* SiHOC(CH₃)(CHC(CH₃)(O)) on the (111) surface of iridium: optB88-vdW//rev-vdW-DF2 (remark: the same calculation in rev-vdW-DF2 missed its lab check) energy of formation from CH₄(g), H₂O(g), SiH₄(g) and H₂(g) 1.79 eV
* pristine TiN (100) facet, C atom (in C3H9Si; bonded to 3 H and Si; one of 3 alike) of the adsorbed product of the step SiMe3(NMe2) → SiMe3* + NMe2*, adsorbed at an areal density of 0.86/nm²: PBEsol ΔSCF on r2SCAN+rVV10 geometries (remark: its lab check passed, but had no case like this; the product may have lower forms; the hole is probably overscreened in this small cell) C 1s core-level binding energy relative to E_F (calibrated against one experimental peak) 285.22 eV
* one added water molecule (whole or as two hydroxyls) in amorphous In-Ga oxide (In:Ga = 3:1), at a site beside a void where it rests at charge 0 as two hydroxyls, with O bonded to In at 2.17 Å, In at 2.21 Å, In at 2.23 Å, and O bonded to Ga at 1.86 Å, Ga at 2.17 Å: DD-PBE0 (remark: a learned potential made the glass; not checked against measurements, and a related check on crystals missed; one site in one model) energy of the dissociated state (two OH groups) relative to the molecular state -0.17 eV
* methylated silica glass (SiCOH) with three Si atoms per methyl group (simulation cell Si₃₀C₁₀O₅₅H₃₀), reaction Si-CH3 + NH3 → Si-NH2 + CH4 of one molecule with one Si-CH3 bond, scission of one 1.83 Å bond chosen for its low-energy product, with 3 O and 1 C around the attacked silicon and 3 H and 1 Si around the leaving carbon, whose other bonds lie 109°, 112° and 113° from it: r2SCAN on r2SCAN+rVV10 geometries (remark: the same calculation in r2SCAN+rVV10 missed its lab check on reaction energies; the glass is a bond-switching model) final-state energy relative to the free reactant molecule and pristine glass (by-product in the gas phase, negative if exoergic) -0.89 eV
* the aqueous cleavage of the Ti-N bond of Ti(NH2)3-NHTi(NH2)3 (a cluster model of a nitrogen-rich nitride of Ti) by HCl, 3 further explicit waters, etchant at 1 mol/L, its parts already together, direct path with no adduct: ωB97M-V/SMD//B3LYP-D4 (remark: this method missed its lab check; includes the metal's uptake of water; the metal may hold too few waters; forms with a further bridge, which can be much lower, were left out) E_el(reactant complex) − E_el(separated reactants) -373.8 kJ/mol, electronic energy of the transition state relative to the separated reactants (Ti-Cl forms and Ti-N breaks) -322.7 kJ/mol, electronic energy of the post-reactive complex measured from the reactants at infinite separation -363.7 kJ/mol
* gaseous CoCl: ωB97M-V//PBE0-D3(BJ) energy of the quintet relative to the triplet 61.6 kJ/mol, E_BS(M_S = 0) − E(S = 1) 78.0 kJ/mol
* O vacancy occupied by two H atoms in amorphous InGaZnO₄ with a cooling rate of 270 K ps⁻¹, averaged across sites: HSE06 (relaxed in HSE06) (remark: a learned potential made the glass; not checked against measurements) ΔE per H for filling the vacancy from H₂(g), q = 0 (empty) → 0 (filled), E_F = E_CBM (negative = favorable) 0.17 eV, ΔE per H for filling the vacancy from H₂(g), q = +2 (empty) → 0 (filled), E_F = E_CBM (negative = favorable) 0.10 eV
* a free-standing (010) film of 6 cation layers cut from polar orthorhombic (Pca21) HfO2, polar axis c, with 1 × (O replaced by 2 Cl) on each face per 26 Å² cell: HSE06 on r2SCAN+rVV10 geometries (remark: not checked against measurements) γ_surf (mean of both faces, relative to the crystal and free HCl and H2O at 0 K) 1.14 J m-2, ΔE vs. bulk m-phase (P21/c) and free HCl and H₂O at 0 K 384.8 meV per cation, bulk energy difference ΔE, parent phase minus monoclinic (P21/c) phase 72.4 meV per cation, energy of the exchange reaction between the bare film and HCl, evolving H₂O, per O replaced by 2 Cl (negative if exothermic) -1.294 eV, absolute value of the vacuum-level discontinuity across the film 0.00 eV, change in ionization potential relative to the bare film (from the bulk VBM, averaged over both surfaces) 1.09 eV